Simulation summary

Task: estimate the r²SCAN result for Fe6Zn2C (P4/mmm).
Answer: net magnetic moment μ 1.64 μB/atom

Q: What does G0W0 with spin-orbit coupling give for MgBi4Te7 (P-3m1, no. 164)?
A: The theoretical band gap is 0.32 eV.